## Cr$_{2}$AcKO$_{8}$ (space group P$\bar{3}$m1)
r2SCAN + spin-orbit coupling results
valence-band spin splitting Δ$_{v}$: 0.00 meV
linear-in-k valence-band spin-splitting parameter: 0.00 eV Å
spin splitting of the conduction band: 0.00 meV
linear spin-splitting coefficient of the conduction band: 0.00 eV Å